r2SCAN+rVV10 gives the lanthanum yttrium scandium oxide La2YScO in P4/mmm, no. 123 a cell volume per atom of 25.4 Å³/atom.
r2SCAN+rVV10 predicts that HgNpO8Te2 in C2/m, no. 12 has a cell volume per atom of 15.5 Å³/atom.
r2SCAN+rVV10 predicts that Tl2ZnCl2F2 in C2/m has a cell volume per atom of 21.2 Å³/atom.
r2SCAN+rVV10 predicts that the barium scandium chloride Ba2ScCl7 in P21/c, no. 14 has a cell volume per atom of 27.5 Å³/atom.